DFT (r2SCAN) gives cubic NiSi2 (nickel disilicide) (Fm-3m) (C1 fluorite lattice, fully relaxed shear along [110] on the (001) plane) a bond length d of the most stretched Si–Si pair at a shear strain of 17.5% of 2.904 Å, a bond length d of the most stretched Si–Si pair at a shear strain of 21% of 2.951 Å, a bond length d of the most stretched Si–Si pair at a shear strain of 24.5% of 3.003 Å and a bond length d of the most stretched Si–Si pair at a shear strain of 28% of 3.058 Å.